Computed values

| crystal | symmetry | system | theory | remark | result |
|---|---|---|---|---|---|
| ferroelectric o-phase (Pca21) HfO2 (001) layer between two grounded Mo (110) contacts | - | 8 cation planes thick, bcc Mo strained to fit the film, abrupt single-domain model, polarization counted from cubic fluorite, with 1/2 H added for each outermost cation at its top interface, polarized toward the top interface | r2SCAN+rVV10 | not checked against measurements; includes any change in the interface's reconstruction | energy of H addition to the stoichiometric interface, relative to H2 at 0 K, uncorrected -0.70 eV per H added |
| α-quartz SiO2 | P3221 | F on O's site next to Mg on Si's site, net spin 1 μB at charge 0 and 0 μB at charge -1 | HSE06 | such energies were too low in their lab check | vertical photoluminescence energy for electron capture at charge 0 4.33 eV; vertical photoionisation energy for electron release from charge state -1 6.86 eV; vertical emission energy for radiative hole capture at charge state -1 0.97 eV; vertical excitation energy from the VBM to the defect level, initial charge state 0 3.50 eV |
| AlN(0001) with a 3/4 ratio of F to top-layer Al, after replacement of 4.0 N per nm² with 3 F per N | - | 1.00 nm² surface cell | HSE06//r2SCAN+rVV10 | a rebuilt layer, which a real surface needn't reach; the polar slab has an unscreened field | ΔV_vac relative to the unmodified surface, referenced to the bulk-like potential in the slab interior 0.44 eV |
| amorphous InGaZnO_x (In/Ga/Zn molar ratio 5/1/6) | - | In atom (bonded to 6 O; 2.59 Å from the defect) at interstitial H (charge -1; as a hydroxyl; nearest metals In at 2.6 Å, In at 2.6 Å, In at 2.6 Å, Ga at 2.7 Å and Zn at 2.9 Å) | LAK on r2SCAN geometries | such values missed their lab check, which had only other elements; a learned potential made the glass; it may ionize in a larger cell; metals trap two of the electrons, and in HSE06 such forms are almost never as stable as charge +1; includes a lasting rearrangement of the glass | ¹¹⁵In NMR quadrupolar coupling parameter C_Q 126 MHz |